SnSiN2 in Cmce, #64; r2SCAN; density-of-states mass of the electrons: 0.50 mₑ; electron mass in the lightest direction: 0.22 mₑ; electron mass in the heaviest direction: 1.13 mₑ; electrons' distance to the next band at their edge: 1.07 eV; density-of-states mass of the holes: 2.51 mₑ; hole mass in the lightest direction: 0.51 mₑ
Na4CuAuAs2 in Pmma; r²SCAN+rVV10; density-of-states mass of the electrons: 0.33 mₑ; electron mass in the lightest direction: 0.07 mₑ; electron mass in the heaviest direction: 0.94 mₑ; electrons' distance to the next band at their edge: 0.24 eV; density-of-states mass of the holes: 0.74 mₑ; hole mass in the lightest direction: 0.05 mₑ
calcium monophosphide in P-62m, #189; r2SCAN; density-of-states mass of the electrons: 0.86 mₑ; electron mass in the lightest direction: 0.12 mₑ; electron mass in the heaviest direction: 2.70 mₑ; electrons' distance to the next band at their edge: 0.38 eV; density-of-states mass of the holes: 0.86 mₑ; hole mass in the lightest direction: 0.39 mₑ
NaNbO2 in P-6m2; r2SCAN; density-of-states mass of the electrons: 4.13 mₑ; electron mass in the lightest direction: 0.99 mₑ; electron mass in the heaviest direction: 1.70 mₑ; electrons' distance to the next band at their edge: 0.38 eV; density-of-states mass of the holes: 0.74 mₑ; hole mass in the lightest direction: 0.65 mₑ
TiGeTe6 in C2/m, #12; r²SCAN+rVV10; density-of-states mass of the electrons: 0.59 mₑ; electron mass in the lightest direction: 0.20 mₑ; electron mass in the heaviest direction: 1.10 mₑ; electrons' distance to the next band at their edge: 0.49 eV; density-of-states mass of the holes: 1.58 mₑ; hole mass in the lightest direction: 0.19 mₑ
NbSeS3 in P1, #1; r²SCAN+rVV10; density-of-states mass of the electrons: 0.79 mₑ; electron mass in the lightest direction: 0.25 mₑ; electron mass in the heaviest direction: 1.70 mₑ; electrons' distance to the next band at their edge: 1.00 eV; density-of-states mass of the holes: 1.58 mₑ; hole mass in the lightest direction: 0.39 mₑ
KAcSiTe4 in P21; r²SCAN+rVV10; density-of-states mass of the electrons: 0.76 mₑ; electron mass in the lightest direction: 0.47 mₑ; electron mass in the heaviest direction: 1.59 mₑ; electrons' distance to the next band at their edge: 0.38 eV; density-of-states mass of the holes: 1.31 mₑ; hole mass in the lightest direction: 0.22 mₑ
zinc indium selenide in I-4, #82; r2SCAN; density-of-states mass of the electrons: 0.15 mₑ; electron mass in the lightest direction: 0.14 mₑ; electron mass in the heaviest direction: 0.18 mₑ; electrons' distance to the next band at their edge: 1.39 eV; density-of-states mass of the holes in r2SCAN: 1.64 mₑ; hole mass in the lightest direction: 0.62 mₑ
copper iron sulfide in I-42d, #122; r²SCAN+rVV10; density-of-states mass of the electrons: 1.80 mₑ; electron mass in the lightest direction: 1.27 mₑ; electron mass in the heaviest direction: 1.78 mₑ; electrons' distance to the next band at their edge: 0.28 eV; density-of-states mass of the holes: 1.86 mₑ; hole mass in the lightest direction: 0.79 mₑ
Pb2Sn2S3I2 in P-3m1, #164; r²SCAN+rVV10; density-of-states mass of the electrons: 0.36 mₑ; electron mass in the lightest direction: 0.34 mₑ; electron mass in the heaviest direction: 0.43 mₑ; electrons' distance to the next band at their edge: 0.97 eV; density-of-states mass of the holes: 0.19 mₑ; hole mass in the lightest direction: 0.16 mₑ
ZrSnN2 in R3m, #160; r2SCAN; density-of-states mass of the electrons: 1.00 mₑ; electron mass in the lightest direction: 0.39 mₑ; electron mass in the heaviest direction: 0.73 mₑ; electrons' distance to the next band at their edge: 2.16 eV; density-of-states mass of the holes: 4.79 mₑ; hole mass in the lightest direction: 0.57 mₑ
BaMn2N2 in I4/mmm, #139; r2SCAN; density-of-states mass of the electrons: 0.89 mₑ; electron mass in the lightest direction: 0.35 mₑ; electron mass in the heaviest direction: 2.20 mₑ; electrons' distance to the next band at their edge: 0.94 eV; density-of-states mass of the holes: 2.69 mₑ; hole mass in the lightest direction: 1.05 mₑ
6H-PbI2 in P3m1; r²SCAN+rVV10; density-of-states mass of the electrons: 0.48 mₑ; electron mass in the lightest direction: 0.27 mₑ; electron mass in the heaviest direction: 2.29 mₑ; electrons' distance to the next band at their edge: 0.15 eV; density-of-states mass of the holes: 1.05 mₑ; hole mass in the lightest direction: 0.86 mₑ
CuScTe2 in P3m1, #156; r²SCAN+rVV10; density-of-states mass of the electrons: 1.90 mₑ; electron mass in the lightest direction: 0.60 mₑ; electron mass in the heaviest direction: 0.83 mₑ; electrons' distance to the next band at their edge: 1.25 eV; density-of-states mass of the holes: 1.13 mₑ; hole mass in the lightest direction: 0.19 mₑ
NaZnAs in Pnma; r²SCAN+rVV10; density-of-states mass of the electrons: 0.08 mₑ; electron mass in the lightest direction: 0.07 mₑ; electron mass in the heaviest direction: 0.11 mₑ; electrons' distance to the next band at their edge: 0.24 eV; density-of-states mass of the holes: 1.30 mₑ; hole mass in the lightest direction: 0.61 mₑ
BaMnAsF in P4/nmm, #129; r²SCAN+rVV10; density-of-states mass of the electrons: 5.84 mₑ; electron mass in the lightest direction: 2.00 mₑ; electron mass in the heaviest direction: 12.96 mₑ; electrons' distance to the next band at their edge: 0.00 eV; density-of-states mass of the holes: 3.34 mₑ; hole mass in the lightest direction: 0.48 mₑ